Within HSE06 on r²SCAN geometries, Ge-site-doped SiGe (F-43m) with 3.7×10²⁰ P atoms per cm³ (1.56% of that sublattice) (long-range-ordered alloy, regularly spaced neutral dopants, constrained to the pristine r2SCAN cell, no SO coupling) (remark: not checked against measurements) is found to have a number of free electrons per dopant of 1 and a computed band gap of the undoped host of 1.092 eV.

Ga-site-doped GaAs (F-43m) with 3.4×10²⁰ Sn atoms per cm³ (1.56% of that sublattice) (neutral dopants in a periodic supercell, undoped r2SCAN lattice parameters, without SOC) was studied in LAK on r²SCAN geometries (remark: not checked against measurements), where its number of free electrons per dopant equals 1.

Within HSE06 on r²SCAN geometries, Ge-doped β-Ga2O3 (C2/m, 2.5% of Ga sites substituted, 9.5×10²⁰ cm⁻³) (neutral dopant in a periodic supercell, site coordinated by 4 O, undoped r2SCAN lattice parameters, Cs site symmetry, without SOC) (remark: not checked against measurements; another form is close in energy, and other methods may prefer it) is found to have a number of free electrons per dopant of 1.

Within HSE06 on r²SCAN geometries, ZnO (space group P6_3mc) doped with 8.8×10²⁰ cm⁻³ of Al replacing 2.08% of the Zn atoms (neutral dopants in a periodic supercell, undoped r2SCAN lattice parameters, without SOC) (remark: not checked against measurements) is found to have a number of free electrons per dopant of 1 and a computed band gap of the undoped host of 2.513 eV.

Within LAK on r²SCAN geometries, GaN (space group P6_3mc) doped with 9.2×10²⁰ cm⁻³ of Si replacing 2.08% of the Ga atoms (neutral dopants in a periodic supercell, undoped r2SCAN lattice parameters, without SOC) (remark: not checked against measurements) is found to have a number of free electrons per dopant of 1.

Within r²SCAN on r²SCAN+rVV10 geometries, Cl-doped 2H-MoSe2 (P63/mmc) with 2.08% of Se sites substituted (6.7×10²⁰ cm⁻³) (layered bulk, neutral dopants in a periodic supercell, undoped r2SCAN+rVV10 lattice parameters, without SOC) (remark: not checked against measurements; one dopant per cell can't show mixed charge states) is found to have a number of free electrons per dopant of 1.

Within TASK on r²SCAN geometries, diamond-structure Ge (Fd-3m) in which Sb replaces 1.56% of the atoms (N_Sb = 6.8×10²⁰ cm⁻³) (periodically doped with neutral impurities, r2SCAN cell parameters from before doping, excluding SOC, CB edge read at the L point) (remark: not checked against measurements) is found to have a number of free electrons per dopant of 1.

Within TASK on r²SCAN geometries, Si3Ge (P-4m2) with Sb on 4.17% of the Si sites (1.5×10²¹ cm⁻³) (ordered alloy, periodic array of neutral dopants, site beside 2 Si and 2 Ge, at the undoped r2SCAN lattice, site symmetry mm2, no spin-orbit coupling) (remark: not checked against measurements; another form is close in energy, and other methods may prefer it) is found to have a number of free electrons per dopant of 1.

As-site-doped GaAs (F-43m) with 8.1×10²⁰ Se atoms per cm³ (3.7% of that sublattice) (neutral dopants in a periodic supercell, undoped r2SCAN lattice parameters, without SOC) was studied in TASK on r²SCAN geometries (remark: not checked against measurements), where its number of free electrons per dopant equals 1.

As-site-doped GaAs (F-43m) with 6.9×10²⁰ Te atoms per cm³ (3.12% of that sublattice) (neutral dopants in a periodic supercell, undoped r2SCAN lattice parameters, without SOC) was studied in DFT-r2SCAN (remark: not checked against measurements), where its number of free electrons per dopant equals 1.

Within LAK on r²SCAN geometries, the Fd-3m silicon host with bismuth impurities at 3.12% occupancy of the Si site (1.5×10²¹ cm⁻³) (neutral dopants in a periodic supercell, undoped r2SCAN lattice parameters, without SOC) (remark: not checked against measurements) is found to have a number of free electrons per dopant of 1.

Si3Ge (P-4m2) with P on 2.08% of the Ge sites (2.5×10²⁰ cm⁻³) (ordered alloy, periodic array of neutral dopants, at the undoped r2SCAN lattice, no spin-orbit coupling) was studied in LAK on r²SCAN geometries (remark: not checked against measurements), where its number of free electrons per dopant equals 1.

Within DFT-r2SCAN, Se-doped InAs (F-43m, 6.25% of As sites substituted, 1.1×10²¹ cm⁻³) (neutral dopant repeated periodically, cell clamped at the dopant-free r2SCAN+rVV10 lattice, SO coupling ignored) (remark: not checked against measurements) is found to have a number of free electrons per dopant of 1.

Si-site-doped SiGe (F-43m) with 2.2×10²⁰ Bi atoms per cm³ (0.926% of that sublattice) (long-range-ordered alloy, regularly spaced neutral dopants, constrained to the pristine r2SCAN cell, no SO coupling) was studied in DFT-r2SCAN (remark: not checked against measurements), where its number of free electrons per dopant equals 1.

P-site-doped InP (F-43m) with 3.1×10²⁰ Te atoms per cm³ (1.56% of that sublattice) (neutral dopant repeated periodically, cell clamped at the dopant-free r2SCAN+rVV10 lattice, SO coupling ignored) was studied in LAK on r²SCAN geometries (remark: not checked against measurements), where its number of free electrons per dopant equals 1.

Within DFT-r2SCAN, P-4m2 Si3Ge with 2.08% of the Si atoms replaced by P (7.5×10²⁰ cm⁻³) (ordered alloy, periodic array of neutral dopants, site beside 4 Si, at the undoped r2SCAN lattice, site symmetry -42m, no spin-orbit coupling) (remark: not checked against measurements; another form is close in energy, and other methods may prefer it) is found to have a number of free electrons per dopant of 1.